First-principles data

| compound | symmetry | experiment | functional | remark | bulk modulus [GPa] |
|---|---|---|---|---|---|
| ZnS | C222 | ZnS (cubic, F-43m): bulk modulus 76.5 GPa (single crystal, 293 K, from single-crystal elastic constants) | r2SCAN+D3(BJ) | - | 90 |
| Zr4Ti2Ge3 | Amm2 | - | SevenNet-l3i5 (machine-learned potential) | - | 115 |
| BRh6Zn5 | Immm | - | PET-OMat-S (machine-learned potential) | - | 176 |
| Cl4HgIn2Pb | C2/m | - | GGA-PBEsol | doubtful: it relaxed to a cell whose proportions differ from the given one's by over 8% | 21 |
| AgPRuSr | P4/nmm | - | MACE-MPA-0 (machine-learned potential) | - | 59 |
| AlCu2Ta | P4mm | - | GGA-PBEsol | - | 166 |
| Mo5Ta6W | Immm | - | EAM (force field) | - | 221 |
| Co4Fe4NiRu | Pm | - | MACE-MPA-0 (machine-learned potential) | - | 189 |
| Bi2SnZn | I-42d | - | PET-OMat-S (machine-learned potential) | - | 35 |
| Ge2S6SiSnTe2 | P1 | - | MACE-MPA-0+D3(BJ) (machine-learned potential) | - | 30 |
| Ge2Sn3 | Cm | - | PET-MAD-S 1.6 (machine-learned potential) | - | 56 |
| GdNb2O8Y | I-4m2 | - | SevenNet-0 (machine-learned potential) | - | 119 |
| Al4CuNi2 | Amm2 | - | PET-OMat-S (machine-learned potential) | doubtful: the cell is unstable against strain in DFT | 124 |
| AgCuLa2 | Pmn2_1 | - | SevenNet-0 (machine-learned potential) | doubtful: it relaxed to a cell whose proportions differ from the given one's by over 8% | 47 |
| In5Pt | P2_1/m | - | PET-OMat-S (machine-learned potential) | - | 44 |
| VW2CN2 | P-6m2 | - | MACE-MPA-0 (machine-learned potential) | - | 338 |